Calculated properties

Task: estimate the r2SCAN meta-GGA result for an ultrathin sheet of Pt₃Se₄S₂ (remark: doubtful: it includes the strain energy of another functional's geometry).
Answer: formation energy -0.43 eV per atom

Q: What does DFT (PBEsol) give for Ni₂CuSn (Ama2, #40)?
A: The formation energy is -0.16 eV per atom.

Q: What does SevenNet-l3i5 (machine-learned potential) give for Hf₃NbN₄ (Pm3̄m, #221)?
A: The formation energy is -1.59 eV per atom.

Task: estimate the PBE+D3(BJ) result for Sb4Se5S (Pmn21).
Answer: formation energy -0.28 eV per atom

Q: What does rev-vdW-DF2 give for ordered Hf₀.₅Zr₀.₅SnS₄ (Pm, #6) (remark: doubtful: it includes the strain energy of another functional's geometry)?
A: The formation energy is -1.05 eV per atom.

Task: estimate the PET-OMat-S (machine-learned potential) result for CoNiSi₂ (Pmc2₁, #26).
Answer: formation energy -0.51 eV per atom

Task: estimate the DFT (PBE) result for In2Ga3As5 (Imm2).
Answer: formation energy -0.30 eV per atom

Q: What does PET-OMat-S (machine-learned potential) give for Sc₅InN₆ (C2/m, #12)?
A: The formation energy is -1.58 eV per atom.

Task: estimate the DFT (PBEsol) result for In₄Ga₂AsP₂Sb₃ (P1, #1).
Answer: formation energy -0.14 eV per atom

Q: What does DFT (PBEsol) give for RuCoNiAl₆ (P3m1, #156)?
A: The formation energy is -0.33 eV per atom.

Task: estimate the r2SCAN meta-GGA result for Ti₇CN₆ (R3̄m, #166).
Answer: formation energy -1.83 eV per atom

Task: estimate the DFT (PBE) result for ordered In₀.₅Al₀.₅As₀.₅Sb₀.₅ (P3m1, #156) (remark: doubtful: it includes the strain energy of another functional's geometry).
Answer: formation energy -0.21 eV per atom

Q: What does DFT-LDA give for CdHg3I2Br6 (Pmm2)?
A: The formation energy is -0.80 eV per atom.

Q: What does r2SCAN meta-GGA give for CsPbF3 (Amm2) (remark: doubtful: it includes the strain energy of another functional's geometry)?
A: The formation energy is -2.69 eV per atom.

Q: What does DFT (PBE) give for Li4BaN2 (I41/amd) (remark: doubtful: it includes the strain energy of another functional's geometry)?
A: The formation energy is -0.42 eV per atom.

Task: estimate the PBE+D4+SOC result for an ultrathin sheet of Bi₃SbTe₆ (Cm, #8) (1 layer) (remark: doubtful: it includes the strain energy of another functional's geometry).
Answer: formation energy -0.07 eV per atom

Task: estimate the PBE+D3(BJ) result for In₂NAs (Pmn2₁, #31) (remark: doubtful: it includes the strain energy of another functional's geometry).
Answer: formation energy 0.08 eV per atom

Q: What does r2SCAN meta-GGA give for V₄Fe₄Bi₃Sb (P4̄3m, #215)?
A: The formation energy is 0.23 eV per atom.

Task: estimate the PET-OMAD-S+D3(BJ) (machine-learned potential) result for BiSbTe₃ (P2/m, #10).
Answer: formation energy -0.17 eV per atom

Task: estimate the DFT (PBEsol) result for Ag₂NbAsO₆ (R32, #155).
Answer: formation energy -1.00 eV per atom

Q: What does MS2 give for Al3InGaP3As2 (Pm) (remark: doubtful: it includes the strain energy of another functional's geometry)?
A: The formation energy is -0.52 eV per atom.

Task: estimate the WC result for 3R-LaCuO₂ (remark: doubtful: it includes the strain energy of another functional's geometry).
Answer: formation energy -2.29 eV per atom

Q: What does r2SCAN meta-GGA give for an ultrathin sheet of Ga₃TeSe₂?
A: The formation energy is -0.57 eV per atom.

In experiments on CuGaSe2 (I-42d), the formation enthalpy is -316.6 kJ/mol.
Task: estimate the DFT (PBE) result for chalcopyrite CuGaSe₂ (remark: doubtful: it includes the strain energy of another functional's geometry).
Answer: formation energy -0.47 eV per atom

Task: estimate the PET-OMat-S (machine-learned potential) result for pyrite-type PtP2 (Pa-3).
Answer: formation energy -0.70 eV per atom

Task: estimate the DFT (PBEsol) result for Ti₂CN (Pmmn, #59).
Answer: formation energy -1.47 eV per atom

Q: What does PET-OMat-S (machine-learned potential) give for ZrSSe (P3m1) (remark: doubtful: it includes the strain energy of another functional's geometry)?
A: The formation energy is -1.45 eV per atom.

Task: estimate the DFT-LDA result for ordered In₀.₅Ga₀.₅As₀.₅Sb₀.₅ (R3m, #160).
Answer: formation energy -0.09 eV per atom

Q: What does DFT (PBEsol) give for ordered Sn₀.₅Si₀.₅Ge₄C (Cm, #8)?
A: The formation energy is 0.34 eV per atom.

Task: estimate the DFT-LDA result for an ultrathin sheet of TiCrTe₄ (C2/m, #12) (1 layer) (remark: doubtful: it includes the strain energy of another functional's geometry).
Answer: formation energy -0.34 eV per atom

Q: What does PBE+D3(BJ) give for In3P2As (Imm2) (remark: doubtful: it includes the strain energy of another functional's geometry)?
A: The formation energy is -0.18 eV per atom.

Measurements on LaC2 (I4/mmm) find a formation enthalpy of -17 kcal/mol (298 K).
Task: estimate the PET-OMat-S (machine-learned potential) result for tetragonal LaC2 (I4/mmm).
Answer: formation energy -0.24 eV per atom